Calculated properties

According to LDA, Zn5In2S8 in I-4m2 (remark: doubtful: it includes the strain energy of another functional's geometry) has a formation enthalpy of -0.83 eV/atom.
At the HSE06 level, W2GeP in P4mm shows a formation enthalpy of -0.09 eV/atom.